Simulation summary

DFT (PBEsol) run on (101) surface of α-cristobalite SiO2 with 4.9 Q³ silanols/nm², band of the symmetric N-C stretch of CH3 bonded to N (3 modes per cell) at the reacting site after the step Ge-O-H* + Hf(NMe2)4 → Ge-O-Hf(NMe2)3* + HNMe2 (earlier: GeCl4 binds at O-H and loses Cl as HCl, then H2O replaces the grafted group's Cl with OH, releasing HCl (three times)), lateral cell size 1.6 nm² (remark: such values missed their lab check in r2SCAN+rVV10; the product may have lower forms) finished: intensity-weighted average harmonic wavenumber = 960 1/cm